First-principles data

1. MoGeSi (Cmcm, #63): DFT (r2SCAN) volumetric mass density 7.64 g/cm^3, E$_{hull}$ (compound itself excluded from the hull) 63 meV per atom, DOS(E$_F$) 0.08 per eV per atom